Simulation summary

Calculations on the reaction O-H* + Hf(NMe2)4 → O-Hf(NMe2)3* + HNMe2 (Hf(NMe2)4 = tetrakis(dimethylamido)hafnium) at a full inhibitor layer of octylphosphonic acid (bound by OctPO3H2 + OH* → PC8H17O3* + H* + H2O; 5.0 per nm²) on amorphous HfO₂ with 6.7 OH/nm² (1.19 nm² cell, gas at 10 Pa) with transition-state theory on rev-vdW-DF2//r2SCAN+rVV10 (remark: not checked against measurements; from a constrained structure, not a true saddle; one patch of a glass that a learned potential made; the final products' energy is unknown; the reference layer relaxed to a lower form; with estimated vibrations) yield a log10 of the site-normalized net reaction rate in s⁻¹ at 150 °C, with competing channels neglected of -193.5, a log10 of the site-normalized net reaction rate in s⁻¹ at 250 °C, with competing channels neglected of -157.6 and a log10 of the site-normalized net reaction rate in s⁻¹ at 350 °C, with competing channels neglected of -133.1.